According to RPBE at r2SCAN's lattice, the Li–In complex (Li_{Ga}–In_{Ga}) in wurtzite gallium nitride [P63mc] (defect charge -2, Cs point symmetry) has an average Li–N bond length over 4 bonds to the defect Li of 1.989 Å.